| compound | symmetry | case | functional | result |
|---|---|---|---|---|
| orthorhombic NiSeO$_{4}$ | Cmcm | temperature: 300 | Boltzmann equation in the hybrid HSE06 | average phonon linewidth as a percentage of frequency at 300 K from a BTE calculation at the HSE06 level 1.91 %; proportion of lattice thermal conductivity due to interband phonon tunnelling at 300 K (Boltzmann transport, HSE06) 3.07 % |
| SrAg2Se2 | P-3m1 | temperature: 300 | Boltzmann equation in the hybrid HSE06 | average phonon linewidth as a percentage of frequency at 300 K from a BTE calculation at the HSE06 level 10.11 % |